Calculated properties

crystal	case	method	remark	standard potential E° vs. SHE [V]
aqueous half-reaction [Ni(OH)(H2O)5]²⁺ + H⁺ + e⁻ ⇌ [Ni(H2O)6]²⁺	-	PBE0-D3(BJ)/SMD//B3LYP-D4 with no outer waters	the same calculation in ωB97M-V/SMD missed its lab check; the method's mean absolute error on like measurements is 0.38 V; a ligand is largely a radical, so the oxidation state is only formal	2.72
aqueous half-reaction [Fe(OH)4]⁻ + e⁻ ⇌ [Fe(OH)4]²⁻	-	PBE0-D3(BJ)/SMD//B3LYP-D4 with 12 explicit outer waters	the method's mean absolute error on like measurements is 0.19 V	-0.46
aqueous half-reaction [Cu(NO2)(H2O)5]⁺ + e⁻ ⇌ [Cu(NO2)(H2O)3] + 2 H2O	ligand, in any protonation state: nitrite	r²SCAN-D4/SMD//B3LYP-D4 with no outer waters and a literature proton hydration energy	the same calculation in ωB97M-V/SMD missed its lab check; the method's mean absolute error on like measurements is 0.26 V	0.25
aqueous half-reaction [Cu(C2H7NO)2(H2O)2]²⁺ + e⁻ ⇌ [Cu(C2H7NO)2]⁺ + 2 H2O	ligand, in any protonation state: ethanolamine	ωB97M-V/SMD//B3LYP-D4 with 12 explicit outer waters	the method's mean absolute error on like measurements is 0.19 V	-0.06
aqueous half-reaction [WO(OH)2(H2O)3]²⁺ + H⁺ + e⁻ ⇌ [WO(OH)(H2O)4]²⁺	-	r²SCAN-D4/SMD//B3LYP-D4 with 12 explicit outer waters	the method's mean absolute error on like measurements is 0.30 V	-0.42
the aqueous half-reaction [CrCl(H2O)5]²⁺ + e⁻ ⇌ [CrCl(H2O)4]⁺ + H2O	-	ωB97M-V/SMD//B3LYP-D4 with 12 explicit outer waters	the method's mean absolute error on like measurements is 0.19 V	-0.26
aqueous half-reaction [TeOF5]⁻ + 2 H⁺ + 2 e⁻ ⇌ [TeF5(H2O)]⁻	-	ωB97M-V/SMD//B3LYP-D4 with 12 explicit outer waters	the method's mean absolute error on like measurements is 0.19 V	1.29
aqueous half-reaction [Ru(H2O)6]³⁺ + e⁻ ⇌ [Ru(H2O)6]²⁺	-	r²SCAN-D4/SMD//B3LYP-D4 with no outer waters and a literature proton hydration energy	the same calculation in ωB97M-V/SMD missed its lab check; the method's mean absolute error on like measurements is 0.26 V	0.49
the aqueous half-reaction [Ir(OH)3(H2O)3]⁺ + H⁺ + e⁻ ⇌ [Ir(OH)2(H2O)4]⁺	-	ωB97M-V/SMD//B3LYP-D4 with 12 explicit outer waters	the method's mean absolute error on like measurements is 0.19 V	1.14
electrochemical reduction of [SnCl(OH)4(H2O)]⁻(aq) to [SnCl(OH)2]⁻(aq) + 3 H2O by 2 e⁻ and 2 H⁺	-	ωB97M-V/SMD//B3LYP-D4 with no outer waters	this method missed its lab check; the method's mean absolute error on like measurements is 0.49 V	0.31
aqueous half-reaction [SnF(OH)3(H2O)2] + 2 e⁻ ⇌ [SnF(OH)3]²⁻ + 2 H2O	-	PBE0-D3(BJ)/SMD//B3LYP-D4 with no outer waters and a literature proton hydration energy	the same calculation in ωB97M-V/SMD missed its lab check; the method's mean absolute error on like measurements is 0.38 V	-0.59
aqueous half-reaction [Mn(NH3)3(H2O)3]³⁺ + e⁻ ⇌ [Mn(NH3)3(H2O)3]²⁺	-	PBE0-D3(BJ)/SMD//B3LYP-D4 with 12 explicit outer waters	the method's mean absolute error on like measurements is 0.19 V	1.12
aqueous half-reaction [Fe(CN)6]³⁻ + e⁻ ⇌ [Fe(CN)6]⁴⁻	ligand, in any protonation state: cyanide	r²SCAN-D4/SMD//B3LYP-D4 with no outer waters and a literature proton hydration energy	the same calculation in ωB97M-V/SMD missed its lab check; the method's mean absolute error on like measurements is 0.26 V; a species' energy may be somewhat high, as it was relaxed in another filling of its open shell	-0.02
aqueous half-reaction [RuF2(OH)2(H2O)2] + e⁻ ⇌ [RuF2(OH)2(H2O)2]⁻	-	PBE0-D3(BJ)/SMD//B3LYP-D4 with 12 explicit outer waters	the method's mean absolute error on like measurements is 0.19 V	0.41
aqueous half-reaction [Cu(OH)(H2O)5]²⁺ + e⁻ ⇌ [Cu(OH)(H2O)5]⁺	-	PBE0-D3(BJ)/SMD//B3LYP-D4 with no outer waters and a literature proton hydration energy	the same calculation in ωB97M-V/SMD missed its lab check; the method's mean absolute error on like measurements is 0.38 V; a ligand is largely a radical, so the oxidation state is only formal	2.43
the aqueous half-reaction [CrO2F2(OH)]⁻ + H2O + 3 H⁺ + 3 e⁻ ⇌ [CrF2(OH)2(H2O)2]⁻	-	PBE0-D3(BJ)/SMD//B3LYP-D4 with 12 explicit outer waters	the method's mean absolute error on like measurements is 0.19 V	1.70
the aqueous half-reaction [Cu(C2H3N)(H2O)5]²⁺ + e⁻ ⇌ [Cu(C2H3N)(H2O)3]⁺ + 2 H2O	ligand, in any protonation state: acetonitrile	ωB97M-V/SMD//B3LYP-D4 with no outer waters and a literature proton hydration energy	this method missed its lab check; the method's mean absolute error on like measurements is 0.49 V	0.96
aqueous half-reaction [SeO2(OH)2] + 2 e⁻ ⇌ [SeO3]²⁻ + H2O	-	DLPNO-CCSD(T)/CBS//B3LYP-D4 plus ωB97M-V/SMD solvation with no outer waters and a literature proton hydration energy	the same calculation in ωB97M-V/SMD missed its lab check; the method's mean absolute error on like measurements is 0.29 V	0.66
aqueous half-reaction [Fe(C5H7O2)(H2O)4]²⁺ + e⁻ ⇌ [Fe(C5H7O2)(H2O)4]⁺	ligand, in any protonation state: acetylacetonate	r²SCAN-D4/SMD//B3LYP-D4 with 12 explicit outer waters	the method's mean absolute error on like measurements is 0.30 V	0.16
aqueous half-reaction [MoO3F2(H2O)]²⁻ + e⁻ ⇌ [MoO2F2(OH)2]³⁻	-	LC-ωPBE-D3(BJ)/SMD//B3LYP-D4 with no outer waters and a literature proton hydration energy	the same calculation in ωB97M-V/SMD missed its lab check; the method's mean absolute error on like measurements is 0.44 V	-1.37
aqueous half-reaction [CrO2Cl2(H2O)2] + 3 H⁺ + 3 e⁻ ⇌ [CrCl2(OH)(H2O)3]	-	r²SCAN-D4/SMD//B3LYP-D4 with 12 explicit outer waters	the method's mean absolute error on like measurements is 0.30 V	1.26
aqueous half-reaction [Sb(OH)4(H2O)2]⁺ + 2 H⁺ + 2 e⁻ ⇌ [Sb(OH)2(H2O)2]⁺ + 2 H2O	-	DLPNO-CCSD(T)/CBS//B3LYP-D4 plus ωB97M-V/SMD solvation with no outer waters	the same calculation in ωB97M-V/SMD missed its lab check; the method's mean absolute error on like measurements is 0.29 V	0.82
aqueous half-reaction [Co(NH3)4(H2O)2]³⁺ + e⁻ ⇌ [Co(NH3)4(H2O)2]²⁺	-	ωB97M-V/SMD//B3LYP-D4 with no outer waters and a literature proton hydration energy	this method missed its lab check; the method's mean absolute error on like measurements is 0.49 V	1.31
aqueous half-reaction [Ni(OH)3(H2O)3] + e⁻ ⇌ [Ni(OH)3(H2O)3]⁻	-	PBE0-D3(BJ)/SMD//B3LYP-D4 with 12 explicit outer waters	the method's mean absolute error on like measurements is 0.19 V	1.47